With HSE, we obtain for V<sub>5</sub>O<sub>6</sub> [C2/m, #12] a ΔH<sub>f</sub> of -2.6 eV per atom.